Calculated properties

An O atom (neighbours Ga at 1.87 Å (which has 5 O), Zn at 1.92 Å (4 O), Zn at 1.96 Å (4 O); 2.66 Å from the defect) at an O vacancy holding two H (charge +1; as two H on metals; the missing O was bonded to 1 Ga and 2 Zn; nearest metals Zn at 1.7 Å, Zn at 2.6 Å, Ga at 3.5 Å, Zn at 3.5 Å and Zn at 3.5 Å) in amorphous InGaZnO4 (a-InGaZnO4) was studied in LAK on r²SCAN geometries (remark: a learned potential made the glass; this form is never the stable one in HSE06), where its s-projected atomic spin population (PAW sphere) equals 0.004 electrons and its np↑ − np↓ within the atomic PAW sphere equals 0.071 electrons.